Task: estimate the r2SCAN+U result for Li2PbNpBr8 [P-1].
Answer: abs(m_spin) on Np (SOC) 2.84 μB and total spin magnetic moment with spin-orbit coupling 2.88 μB per formula unit

Task: estimate the r2SCAN result for Au6Pd5Fe [Immm].
Answer: abs(m_spin) on Fe (SOC) 3.56 μB and total spin magnetic moment with spin-orbit coupling 4.05 μB per formula unit

Q: What does r2SCAN+rVV10 give for RuTlKCl6 [C2]?
A: The abs(m_spin) on Ru (SOC) is 1.27 μB.

Q: What does r2SCAN give for Sn3CoAg2Se8 [R-3m]?
A: The abs(m_spin) on Co (SOC) is 1.25 μB and the total spin magnetic moment with spin-orbit coupling is 0.98 μB per formula unit.

Q: What does r2SCAN+U+rVV10 give for RaMnCl5 [Cc]?
A: The abs(m_spin) on Mn (SOC) is 3.71 μB.

Q: What does r2SCAN+U give for CoPuO4 [Cmmm]?
A: The abs(m_spin) on Co (SOC) is 2.53 μB and the abs(m_spin) on Pu (SOC) is 1.90 μB.

Q: What does r2SCAN+rVV10 give for Y2EuTe4 [P2/m]?
A: The abs(m_spin) on Eu (SOC) is 6.81 μB and the total spin magnetic moment with spin-orbit coupling is 6.95 μB per formula unit.

Task: estimate the r2SCAN result for Gd2YMg3AgAu2 [Amm2].
Answer: abs(m_spin) on Gd (SOC) 7.20 μB

Task: estimate the r2SCAN result for Bi2VHf6 [P-62m].
Answer: abs(m_spin) on V (SOC) 0.69 μB

Q: What does r2SCAN give for C15 Ni2Np?
A: The abs(m_spin) on Np (SOC) is 3.19 μB.

Q: What does r2SCAN+U give for V2HfSr3O9 [C2]?
A: The abs(m_spin) on V (SOC) is 0.75 μB.

Q: What does r2SCAN+rVV10 give for NpTlK2Te4 [P2/m]?
A: The abs(m_spin) on Np (SOC) is 3.33 μB.

Task: estimate the r2SCAN result for Ir2FeCr [Pmmm].
Answer: abs(m_spin) on Cr (SOC) 2.52 μB and abs(m_spin) on Fe (SOC) 3.10 μB

Task: estimate the r2SCAN+U result for IrMnSr2O6 [I4/m].
Answer: abs(m_spin) on Mn (SOC) 3.35 μB, abs(m_spin) on Ir (SOC) 0.72 μB and abs(m_spin) on O (SOC) 0.11 μB

Task: estimate the r2SCAN result for Ag5La6Sb [Immm].
Answer: abs(m_spin) on La (SOC) 0.14 μB and total spin magnetic moment with spin-orbit coupling 1.90 μB per formula unit

Task: estimate the r2SCAN+rVV10 result for RbLi2PuBr6 [R3].
Answer: abs(m_spin) on Pu (SOC) 4.64 μB and total spin magnetic moment with spin-orbit coupling 4.86 μB per formula unit

Q: What does r2SCAN give for SnVMg14 [Amm2]?
A: The abs(m_spin) on V (SOC) is 3.00 μB.

Task: estimate the r2SCAN result for GaCuCoTa [F-43m].
Answer: abs(m_spin) on Co (SOC) 0.68 μB

Task: estimate the r2SCAN result for FrLiAmO3 [Cmcm].
Answer: abs(m_spin) on Am (SOC) 4.56 μB and total spin magnetic moment with spin-orbit coupling 4.84 μB per formula unit

Q: What does r2SCAN+rVV10 give for CsPaTe2 [R-3m]?
A: The abs(m_spin) on Pa (SOC) is 1.37 μB.

Task: estimate the r2SCAN result for PdFeHf2 [P4/mmm].
Answer: abs(m_spin) on Hf (SOC) 0.23 μB and abs(m_spin) on Fe (SOC) 1.73 μB

Task: estimate the r2SCAN+rVV10 result for USb2 [P4/nmm].
Answer: abs(m_spin) on U (SOC) 2.04 μB

Task: estimate the r2SCAN+U result for OsAlCoO6 [P-31c].
Answer: abs(m_spin) on Co (SOC) 2.61 μB, abs(m_spin) on Os (SOC) 0.47 μB and total spin magnetic moment with spin-orbit coupling 2.06 μB per formula unit

Q: What does r2SCAN+U give for Li2VWO6 [P1]?
A: The abs(m_spin) on V (SOC) is 0.71 μB.